Simulation summary

IrO₈Ru₃ (C2/m, No. 12), (001) in-plane biaxial strain of +0.75%
functional: BLYP
N(E) within ~0.4 eV of EF: 0.593 states/eV per atom
energy relative to the unstrained structure: 1.167 meV/atom
average of the two in-plane principal stresses (tension taken as positive): 2.246 GPa